Simulation summary

compound & symmetry & case & theory & remark & surface energy per unit area [J/m²] \\
\hline
ZnLi$_{2}$GeO$_{4}$(0 1 0) surface & Pmn2$_{1}$, #31 & 11.0 Å slab & HSE06 & - & 0.5 \\
Ga$_{2}$Zn$_{7}$Sc$_{3}$(1 0 0) surface & C2/m, #12 & 8.5 Å slab & PBEsol & - & 1.2 \\
W$_{2}$VSi$_{6}$(1 1 0) surface & I4/mmm, #139 & 9.0 Å slab & optB88-vdW & doubtful: it includes the strain energy of another functional's geometry & 2.3 \\
PbLiCsSe$_{2}$(1 1 0) surface & C2/m, #12 & 8.6 Å slab & HSE06 & - & 0.2 \\
Ti2Pt2In & P4/mbm & (100) surface, 7.4 Å film & HSEsol & doubtful: it includes the strain energy of another functional's geometry & 2.2 \\
Zn$_{4}$Cu$_{4}$Ca(1 0 1) surface & I4/m, #87 & 3.8 Å slab & PBEsol & - & 1.2 \\
Co$_{2}$RuGeSi$_{2}$(1 1 0) surface & P4mm, #99 & 4.1 Å slab & HSE06 & doubtful: it includes the strain energy of another functional's geometry & 1.3 \\
Zn$_{2}$Ni$_{3}$Ti(10$\bar{1}$0) surface & P$\bar{3}$m1, #164 & 7.1 Å slab & BEEF-vdW & doubtful: it includes the strain energy of another functional's geometry & 1.9 \\